Simulation summary

BEEF-vdW on rev-vdW-DF2 geometries predicts that an ordered monolayer of the sulfonic acid C18H38O3S (R-SO3H → RSO3* + ½ H2, R = octadecyl) on unfunctionalized NiAl(110) (remark: this kind of calculation missed its lab check) has a packing density with the lowest energy per molecule (out of 3.46 and 4.33) of 4.33 molecules/nm². G0W0@ωB97X-D3(BJ)//ωB97X-D3(BJ) predicts that gaseous Mo(acac)3 (name: tris(acetylacetonato)molybdenum) (remark: not checked against measurements) has a binding energy of occupied level 13 (counted from the highest, with levels of like energy grouped) of 13.4 eV, a binding energy of occupied level 14 (counted from the highest, with levels of like energy grouped) of 13.6 eV, a binding energy of occupied level 15 (counted from the highest, with levels of like energy grouped) of 14.0 eV, a binding energy of occupied level 16 (counted from the highest, with levels of like energy grouped) of 14.1 eV, a binding energy of occupied level 17 (counted from the highest, with levels of like energy grouped) of 14.3 eV and a binding energy of occupied level 18 (counted from the highest, with levels of like energy grouped) of 14.8 eV. PBEsol ΔSCF on r2SCAN+rVV10 geometries gives a Cl atom (bonded to Al of the surface) of intact adsorbed SnCl4 on bare alpha-Al₂O₃ (0001) (coverage 0.73 per nm²) (remark: not checked against measurements; partly dissociated, with a bond stretched by over 18%; at best metastable, as a reacted form is lower) a core-level Cl 2p3/2 binding-energy shift (relative to Cl bonded to Sn in gaseous SnCl4) of -2.43 eV. r2SCAN molecular dynamics predicts that the recoil ejection of F from the surface of rearranged form of fluorinated β-Ga2O3(010), with terminal F and bridging F (kick along the outward normal to the F atom, which has 2 F-Ga bonds to the surface and lies 0.31 Å below the highest atom, 1.37 nm² cell at 0 K, one trajectory after a recoil of 6.866 eV) has a greatest force pulling the F back of 3.84 eV/Å, a rise of the F at the greatest force of 0.80 Å, an angle of its flight from the normal (as the F comes clear) of 6 degrees, a kinetic energy of its lateral motion (as the F comes clear) of 0.01 eV, a kinetic energy of the slab (as the F comes clear) of 0.09 eV and a largest displacement in the slab (as the F comes clear) of 0.20 Å. HISS gives a Mo atom occupying a Cd lattice site (Mo(Cd)) in cadmium telluride (CdTe) (net spin 2 μB at charge +2 and 3 μB at charge +1) (remark: from an extrapolated curve; such barriers missed their lab check, and real ones can be far lower) a classical capture barrier from the configuration-coordinate curves (electron capture at charge +2) of 0.95 eV. binary-encounter-Bethe (BEB) theory on Hartree-Fock orbitals with an ωB97M-V threshold gives gaseous Sb(OH)(OiPr)2 (name: hydroxodiisopropoxoantimony) (remark: this method missed its lab check) a peak total electron-impact ionization cross section of 23.5 Å². r2SCAN ΔSCF on r2SCAN+rVV10 geometries predicts that an S atom (bonded to H and C, and to Zr of the surface; donating an H bond to O) of intact adsorbed MeSH on hydroxylated monoclinic ZrO2(-111), with 4.5 bridging OH per nm² (coverage 0.75 per nm²) (remark: not checked against measurements; at best metastable, as a reacted form is lower) has a core-level S 2p3/2 binding-energy shift (relative to S bonded to H and C in gaseous MeSH) of -0.93 eV, an initial-state part of the S 2p3/2 shift (relative to S bonded to H and C in gaseous MeSH) of 0.71 eV and a final-state (screening) part of the S 2p3/2 shift (relative to S bonded to H and C in gaseous MeSH) of -1.64 eV. HSE06 predicts that oxygen interstitial defect in a-In-Ga-O, In/Ga = 3/1 (at a site where it rests at charge 0 as a peroxide ion, with O bonded to In at 2.11 Å, In at 2.13 Å, and O bonded to In at 2.12 Å, Ga at 2.14 Å) (remark: a learned potential made the glass; not checked against measurements, and a related check on crystals missed; a single hole may be bound too weakly; one site in one model; includes a lasting rearrangement of the glass) has an effective correlation energy U of -0.40 eV. PBEsol predicts that diffusion of the pair of substitutional P and a vacancy on Al sites along the Σ5 (210)[001] symmetric tilt grain boundary in L12 Al3Sc (remark: not checked against measurements) has a migration barrier (along [001]) of 1.04 eV, a migration barrier (along [1-20]) of 1.07 eV, a migration barrier in the easiest direction minus the bulk's of -0.10 eV and a migration barrier in the easiest direction minus the bulk's, plus the segregation energy of -1.73 eV. HSE06 on r2SCAN geometries gives an O atom (bonded to 1 In, 1 Ga and 1 Zn; to 2 In, 1 Ga and 1 Zn without the defect; 3.48 Å from the defect) at interstitial H (charge -1; as a hydroxyl; nearest metals Ga at 2.4 Å, Ga at 2.5 Å, In at 2.6 Å, In at 2.9 Å and Ga at 3.3 Å) in amorphous In-Ga-Zn oxide (In:Ga:Zn = 3:2:1) (remark: such values missed their lab check; a learned potential made the glass; metals trap two of the electrons, and in HSE06 such forms are almost never as stable as charge +1) a quadrupole coupling C_Q of ¹⁷O of 4.15 MHz. LDA predicts that the antipolar Pbca polymorph of ZrO₂ containing 12.5% vanadium in its cation sublattice and 6.25% nitrogen in its anion sublattice (stress-free, one quasi-random Zr28V4O60N4 cell) (remark: not checked against measurements; the polar phase is strongly distorted; a more distorted form of the stress-free polar phase is lower) has an energy relative to the polar Pca21 phase of 11.5 meV per formula unit. LAK with a full core hole on r2SCAN geometries predicts that an O atom (neighbours Zn at 1.92 Å (which has 4 O), Ga at 1.95 Å (4 O), In at 2.19 Å (5 O), In at 2.46 Å (6 O); 2.85 Å from the defect) at an O vacancy (charge 0; the missing O was bonded to 1 In and 2 Ga; nearest metals Ga at 1.6 Å, In at 1.7 Å, Ga at 2.2 Å, Zn at 2.9 Å and In at 3.1 Å) in In-Ga-Zn oxide (amorphous, 2:3:1 metal atomic ratio) (remark: such values missed their lab check; a learned potential made the glass) has a shift of the onset of the O K-edge absorption (relative to the same atom without the defect) of -0.10 eV and a shift of the centroid of the O K-edge absorption (relative to the same atom without the defect) of 0.08 eV.